Calculations on a substitutional fluorine impurity (F_O) in amorphous InGaZnO₄ (mean over sites) with r2SCAN meta-GGA (remark: a learned potential made the glass; not checked against measurements; a lower hop is often missed; one hop doesn't show how mobile it is; the sites that gave a value needn't be typical) yield a lowest barrier to a single site-to-site hop of F, q = +1 of 1.79 eV.